Computed values

formula, space group, theory, volume [Å³ per atom]
orthorhombic NaRhF4, Cmmm, r2SCAN+rVV10, 13
tetragonal Ba5Cu42P10, P4/mmm, DFT (r2SCAN), 15